formula; case; functional; remark; transition level above valence band of amorphous InGa3Zn2O8 (0/-1) [eV]
interstitial H near the interface of amorphous Al2O3 on amorphous InGa3Zn2O8; 2.6 Å into the amorphous Al2O3 from interface 1, bonded to 1 O at charge +1, bonded to 1 Al at charge -1; HISS; "one site in one model; a metastable level in HSE06; the same calculation in HSE06 missed its lab check"; 2.85